Compound  Method  Remark  Reaction energy at infinite separation of the adsorbed species [eV]
the reaction RhCl* + H* → Rh* + HCl* on Rh(111)  rev-vdW-DF2  this method puts whole depositions too far uphill  1.51
loss of one H atom from adsorbed NHCHCHNH to the Al/Ni-terminated NiAl(110) surface, leaving NHCHCHN* and H*  optB88-vdW//rev-vdW-DF2  not checked against measurements  -0.35